{"compound": "tetragonal Nb2NiRuSn2", "space_group": "I-42d, tetragonal", "method": "DFT (r2SCAN)", "remark": "signs depend on the cell's orientation", "piezoelectric strain coefficient (d14) [pC/N]": 15.9, "piezoelectric strain coefficient (d36) [pC/N]": 16.5}
{"compound": "tetragonal LiFe(SeO3)2", "space_group": "I-42d, tetragonal", "method": "r²SCAN+U and HSE06", "remark": "signs depend on the cell's orientation", "piezoelectric strain coefficient (d14) [pC/N]": -7.1, "piezoelectric strain coefficient (d36) [pC/N]": 3.9}
{"compound": "GeSiON2", "space_group": "P21", "method": "DFT (r2SCAN)", "remark": "signs depend on the cell's orientation", "piezoelectric strain coefficient (d14) [pC/N]": 1.7, "piezoelectric strain coefficient (d16) [pC/N]": -3.5, "piezoelectric strain coefficient (d21) [pC/N]": -0.9, "piezoelectric strain coefficient (d22) [pC/N]": 1.3, "piezoelectric strain coefficient (d23) [pC/N]": 0.1, "piezoelectric strain coefficient (d25) [pC/N]": 0.9}
{"compound": "GeSbF5", "space_group": "P1", "method": "r²SCAN+rVV10 and r²SCAN", "remark": "signs depend on the cell's orientation", "piezoelectric strain coefficient (d11) [pC/N]": 16.6, "piezoelectric strain coefficient (d12) [pC/N]": 0.5, "piezoelectric strain coefficient (d13) [pC/N]": -9.1, "piezoelectric strain coefficient (d14) [pC/N]": 26.4, "piezoelectric strain coefficient (d15) [pC/N]": -49.8, "piezoelectric strain coefficient (d16) [pC/N]": -19.5}
{"compound": "trigonal ZnGeTeO6", "space_group": "P312, trigonal", "method": "DFT (r2SCAN)", "remark": "signs depend on the cell's orientation", "piezoelectric strain coefficient (d14) [pC/N]": -1.6, "piezoelectric strain coefficient (d22) [pC/N]": 0.2}
{"compound": "orthorhombic BaMoO3", "space_group": "C2221, orthorhombic", "method": "r²SCAN+U and PBEsol+U", "remark": "signs depend on the cell's orientation", "piezoelectric strain coefficient (d14) [pC/N]": 2.1, "piezoelectric strain coefficient (d25) [pC/N]": 7.9, "piezoelectric strain coefficient (d36) [pC/N]": 1.7}
{"compound": "BaZrGe2O7", "space_group": "C2", "method": "DFT (r2SCAN)", "remark": "signs depend on the cell's orientation", "piezoelectric strain coefficient (d34) [pC/N]": -0.5, "piezoelectric strain coefficient (d36) [pC/N]": -6.4}
{"compound": "triclinic ZnGa2Te2Se2", "space_group": "P1, triclinic", "method": "r²SCAN+rVV10 and r²SCAN", "remark": "signs depend on the cell's orientation", "piezoelectric strain coefficient (d11) [pC/N]": 1.5, "piezoelectric strain coefficient (d12) [pC/N]": -0.5, "piezoelectric strain coefficient (d13) [pC/N]": -0.5, "piezoelectric strain coefficient (d14) [pC/N]": -1.2, "piezoelectric strain coefficient (d15) [pC/N]": 1.1, "piezoelectric strain coefficient (d16) [pC/N]": -0.2}
{"compound": "orthorhombic BaAg2HfSe4", "space_group": "I222, orthorhombic", "method": "r²SCAN+rVV10 and r²SCAN", "remark": "signs depend on the cell's orientation", "piezoelectric strain coefficient (d14) [pC/N]": 11.7, "piezoelectric strain coefficient (d25) [pC/N]": 46.3, "piezoelectric strain coefficient (d36) [pC/N]": 10.5}
{"compound": "tetragonal Ag2ScAlTe4", "space_group": "I-4, tetragonal", "method": "r²SCAN+rVV10 and r²SCAN", "remark": "signs depend on the cell's orientation", "piezoelectric strain coefficient (d14) [pC/N]": 5.4, "piezoelectric strain coefficient (d15) [pC/N]": -3.6, "piezoelectric strain coefficient (d31) [pC/N]": -5.0, "piezoelectric strain coefficient (d36) [pC/N]": -1.9}
{"compound": "Cu6NbVSe8", "space_group": "P-42m", "method": "DFT (r2SCAN)", "remark": "signs depend on the cell's orientation", "piezoelectric strain coefficient (d14) [pC/N]": -6.0, "piezoelectric strain coefficient (d36) [pC/N]": -5.9}
{"compound": "triclinic Ag2NiGeS4", "space_group": "P1, triclinic", "method": "r²SCAN and PBEsol+U", "remark": "signs depend on the cell's orientation", "piezoelectric strain coefficient (d31) [pC/N]": 1.2, "piezoelectric strain coefficient (d32) [pC/N]": 1.3, "piezoelectric strain coefficient (d33) [pC/N]": -2.8, "piezoelectric strain coefficient (d34) [pC/N]": 0.9, "piezoelectric strain coefficient (d35) [pC/N]": -0.3, "piezoelectric strain coefficient (d36) [pC/N]": 1.4}
{"compound": "trigonal SnB2O3F2", "space_group": "P31m, trigonal", "method": "DFT (r2SCAN)", "remark": "signs depend on the cell's orientation", "piezoelectric strain coefficient (d11) [pC/N]": -1.2, "piezoelectric strain coefficient (d15) [pC/N]": 22.3, "piezoelectric strain coefficient (d31) [pC/N]": 1.5, "piezoelectric strain coefficient (d33) [pC/N]": 23.0}
{"compound": "Ba4PdP2", "space_group": "I-42d", "method": "r²SCAN+rVV10 and r²SCAN", "remark": "signs depend on the cell's orientation", "piezoelectric strain coefficient (d14) [pC/N]": -5.3, "piezoelectric strain coefficient (d36) [pC/N]": 19.4}
{"compound": "monoclinic Ga3AsSe3", "space_group": "Cm, monoclinic", "method": "r²SCAN+rVV10 and r²SCAN", "remark": "signs depend on the cell's orientation", "piezoelectric strain coefficient (d11) [pC/N]": 0.9, "piezoelectric strain coefficient (d12) [pC/N]": 0.9, "piezoelectric strain coefficient (d13) [pC/N]": 0.1, "piezoelectric strain coefficient (d15) [pC/N]": 3.7, "piezoelectric strain coefficient (d24) [pC/N]": 4.0, "piezoelectric strain coefficient (d26) [pC/N]": 5.6}
{"compound": "orthorhombic SrAl4O7", "space_group": "Pmn21, orthorhombic", "method": "DFT (r2SCAN)", "remark": "signs depend on the cell's orientation", "piezoelectric strain coefficient (d15) [pC/N]": 6.6, "piezoelectric strain coefficient (d24) [pC/N]": 26.1, "piezoelectric strain coefficient (d31) [pC/N]": -1.2, "piezoelectric strain coefficient (d32) [pC/N]": -1.7, "piezoelectric strain coefficient (d33) [pC/N]": 17.9}
{"compound": "tetragonal SmCrO4", "space_group": "I4122, tetragonal", "method": "r²SCAN+U and HSE06", "remark": "signs depend on the cell's orientation", "piezoelectric strain coefficient (d14) [pC/N]": 3.1}
{"compound": "DyNiSb", "space_group": "F-43m", "method": "DFT (r2SCAN)", "remark": "signs depend on the cell's orientation", "piezoelectric strain coefficient (d14) [pC/N]": 6.6}
{"compound": "Te2SO7", "space_group": "Pmn21", "method": "r²SCAN+rVV10 and r²SCAN", "remark": "signs depend on the cell's orientation", "piezoelectric strain coefficient (d15) [pC/N]": 7.3, "piezoelectric strain coefficient (d24) [pC/N]": 4.3, "piezoelectric strain coefficient (d31) [pC/N]": 2.8, "piezoelectric strain coefficient (d32) [pC/N]": 3.0, "piezoelectric strain coefficient (d33) [pC/N]": 14.8}
{"compound": "monoclinic Cu2ZnSiSe2S2", "space_group": "C2, monoclinic", "method": "DFT (r2SCAN)", "remark": "signs depend on the cell's orientation", "piezoelectric strain coefficient (d34) [pC/N]": -1.3, "piezoelectric strain coefficient (d36) [pC/N]": -1.0}
{"compound": "3R-ZrCl2", "method": "r²SCAN+rVV10 and r²SCAN", "remark": "signs depend on the cell's orientation", "piezoelectric strain coefficient (d15) [pC/N]": 0.5, "piezoelectric strain coefficient (d22) [pC/N]": 0.3, "piezoelectric strain coefficient (d31) [pC/N]": 0.0, "piezoelectric strain coefficient (d33) [pC/N]": 0.5}
{"compound": "LiZn(CO3)(OH)", "space_group": "Pmn21", "method": "DFT (r2SCAN)", "remark": "signs depend on the cell's orientation", "piezoelectric strain coefficient (d15) [pC/N]": -8.3, "piezoelectric strain coefficient (d24) [pC/N]": -10.4, "piezoelectric strain coefficient (d31) [pC/N]": 3.3, "piezoelectric strain coefficient (d32) [pC/N]": -6.6, "piezoelectric strain coefficient (d33) [pC/N]": 0.7}
{"compound": "alpha-cristobalite GeO2", "space_group": "P41212, tetragonal", "method": "DFT (r2SCAN)", "remark": "signs depend on the cell's orientation", "piezoelectric strain coefficient (d14) [pC/N]": 0.4}
{"compound": "MgIn2GeO6", "space_group": "R3", "method": "DFT (r2SCAN)", "remark": "signs depend on the cell's orientation", "piezoelectric strain coefficient (d11) [pC/N]": -1.2, "piezoelectric strain coefficient (d14) [pC/N]": 1.4, "piezoelectric strain coefficient (d15) [pC/N]": -3.3, "piezoelectric strain coefficient (d22) [pC/N]": -0.2, "piezoelectric strain coefficient (d31) [pC/N]": 0.0, "piezoelectric strain coefficient (d33) [pC/N]": -7.3}